Calculated properties

compound & space group & case & functional & remark & result \\
\hline
RbIrS2 & R3m & - & GLLB-SC & - & calculated band gap Eg 2.33 eV \\
cesium hexafluorohafnate (Cs2HfF6) & P-3m1 & - & DD-r2SCANH & - & calculated band gap Eg 12.72 eV \\
SrPdP & I4_1md & [100] axis strained uniaxially by -1% & r2SCAN & - & cell volume per atom 21.6 Å³/atom \\
Sr2CrNbO6 & C2/m & +3% uniaxial strain along [010] & PET-OMat-S+D3(BJ) (machine-learned potential) & not the ground state; without LO-TO splitting & highest optical phonon frequency at Γ 799 cm-1 \\
Rh2ZnMg & P4/mmm & - & HSE06 & - & softest optical mode frequency at q = 0 (negative if unstable) 140.8 cm-1 \\
MgZn3Se3Te & Amm2 & (001) in-plane biaxial strain of -3% & LDA & - & calculated band gap Eg 1.01 eV \\
Si4C3Ge & P-43m & (001) in-plane biaxial strain of -1.5% & r2SCAN & - & cell volume per atom 12.4 Å³/atom \\
PbHfO3 & R3m & -2.25% biaxial strain in the (0001) plane, other dimensions held & PBEsol & - & strain-induced change in total energy 17.71 meV atom⁻¹; average in-plane normal stress (+ tensile, − compressive) -9.173 GPa \\